DFT results

CeCu2SiGe [No. 107], biaxially strained by -0.8% in the (100) plane by PBEsol (remark: doubtful) => DOS within ~0.2 eV of E<sub>F</sub> 1.011 states/eV per atom
WMoAgAl5 [P4/mmm], +3.6% biaxial strain in the (100) plane by optB88-vdW => DOS within ~0.2 eV of E<sub>F</sub> 0.249 states/eV per atom, energy relative to the unstrained structure 23.50 meV/atom, ⟨σ<sub>∥</sub>⟩ (tension positive) 6.203 GPa